DFT results

Within r2SCAN+rVV10, Lu3Al5C6 [P31m] is found to have a net spin moment of 0.00 μ_B/atom. Within HSE06+D3, NaZn4AsTe3 [P63mc] is found to have a net spin moment of 0.00 μ_B/atom. Within PBEsol, germanium phosphide (GeP) [Fm-3m] is found to have a net spin moment of 0.00 μ_B/atom. SrZn2P2 [P-3m1] was studied in r2SCAN, where its net spin moment equals 0.00 μ_B/atom. Within r2SCAN+rVV10, Hf2SnGeTe2 [P-4m2] is found to have a net spin moment of 0.00 μ_B/atom. Within r2SCAN, Na3AgHf2O6 [C2/m] is found to have a net spin moment of 0.00 μ_B/atom. Within r2SCAN+D4, aluminum antimonate (AlSbO4) [P-421m] is found to have a net spin moment of 0.00 μ_B/atom. Within r2SCAN+rVV10, LiGaGe2N4 [I-4] is found to have a net spin moment of 0.00 μ_B/atom. Within r2SCAN+rVV10, Pb2Ge10Te11I2 [Cm] is found to have a net spin moment of 0.00 μ_B/atom. Within r2SCAN, L10 PtCd is found to have a net spin moment of 0.00 μ_B/atom. Within r2SCAN+rVV10, sodium trifluoroberyllate (NaBeF3) [P21] is found to have a net spin moment of 0.00 μ_B/atom. MgSc6S8 [Fm-3m] was studied in PBEsol, where its net spin moment equals 0.00 μ_B/atom.